At the HSE06 level, ordered BaHf0.5Zr0.25Ti0.25O3 (No. 107) (-1.5% uniaxial strain parallel to [100]) shows a calculated minimum vertical band gap of 4.253 eV.